Computed values

Ga<sub>3</sub>Ni<sub>4</sub>SnSr<sub>2</sub> (space group C222), substitutional Fe impurity at the Ni site (site 2 of 3), 1 in 12
functional: r2SCAN+rVV10
remark: doubtful
net spin magnetic moment per cell: 2.238 Bohr magnetons

Sr2PtSn6 (space group P-3m1), (0001) surface, 12.0 Å film
functional: r2SCAN+SOC
remark: doubtful: the cells may differ in a second way, such as a distortion that only some of them made, so their differences needn't come from the stated change
electron work function: 4.32 eV

K<sub>2</sub>O<sub>3</sub>SW (space group C2/m), neutral O vacancy (2-fold site), 28-atom cell, from the pure elements
functional: DFT-r2SCAN
defect formation energy: 5.28 eV

Hg<sub>3</sub>STe<sub>2</sub> (space group I-4m2)
functional: DFT-r2SCAN
V/N: 32.3 Å³/atom